Computed values

Task: estimate the PBE result for Pb2LaNbO6 (#12) (+0.5% (010) biaxial strain) (remark: doubtful).
Answer: harmonic mean of the directional hole effective masses 0.890 m_e

Q: What does LDA give for gallium(III) phosphide (#166)?
A: The electron band mass is 0.26 m_e.
In experiments on GaP (F-43m), the electron mass is 0.34 m_e (minimum on [100] axis, liquid-helium temperature).

Q: What does revTPSS give for ordered Ge0.25Si0.75O2 (#156) (remark: doubtful: it includes the strain energy of another functional's geometry)?
A: The ΔE_f is -2.49 eV/atom.

Task: estimate the PBEsol result for FeCo2 (C2/m) (+1.5% uniaxial strain along [001]).
Answer: average volume per atom 10.7 Å³/atom

Task: estimate the PBE+U result for CuAuBrI (#25).
Answer: electron band mass 0.10 m_e

Task: estimate the PBE result for Zn2AsH (P4/mmm).
Answer: average volume per atom 14.8 Å³/atom

Task: estimate the PBEsol+D3 result for Zn4S3O (#8) (+2.4% biaxial (010) strain at constant perpendicular cell length).
Answer: electron band mass 0.16 m_e

Task: estimate the MACE-MPA-0 (machine-learned potential) result for BiP2 (#11) (remark: doubtful: it includes the strain energy of another functional's geometry).
Answer: ΔE_f 0.21 eV/atom

Task: estimate the MACE-MPA-0 (machine-learned potential) result for Mn2Fe3Pt4Ni3 (#38).
Answer: average volume per atom 13.4 Å³/atom

Task: estimate the PBEsol result for Ni2Sn (#194).
Answer: average volume per atom 13.5 Å³/atom

Task: estimate the PBE result for Na2PdC2 (P-3m1) (+2% biaxial strain in the (0001) plane).
Answer: average volume per atom 19.2 Å³/atom

Task: estimate the MACE-MPA-0 (machine-learned potential) result for TaW3C2N2 (#25).
Answer: average volume per atom 10.4 Å³/atom

Task: estimate the PBE result for KAu3S2 (#12) (at the lattice parameters of RbAu3S2).
Answer: electron band mass 0.37 m_e

Q: What does HSE06 give for La2CoHfO6 (Fm-3m) (remark: not the ground state)?
A: The calculated band gap is 0.00 eV.

Q: What does r2SCAN give for In3BP2As2 (#160)?
A: The calculated band gap is 0.00 eV.

Task: estimate the rVV10 result for FeVS2Se2 (P-6m2) (on the lattice of FeTaS2Se2).
Answer: average nearest-neighbour interatomic distance 2.433 Å and avg. NN distance at the V site (6 neighbors) 2.424 Å